At the a mean-field microkinetic model on rev-vdW-DF2 (worse than guessing on published processes) level, [RuCl2(CO)3]2 + O2 thermal ALD of Ru on an Ru(0001) substrate (doses: 10 Pa for 2 s then 100 Pa for 10 s, with 5 s purges) (remark: this model missed its lab check; the model has no sink for the precursor's carbon, so any that stays limits growth; no growth of Ru, with solid RuO2 favoured; that may be false, as this functional puts deposition too far uphill) shows a net Ru growth per cycle (100 °C) of 0.00 atoms/nm², a net Ru growth per cycle (200 °C) of 0.00 atoms/nm², a net Ru growth per cycle (300 °C) of 0.00 atoms/nm² and a net Ru growth per cycle (400 °C) of 0.00 atoms/nm².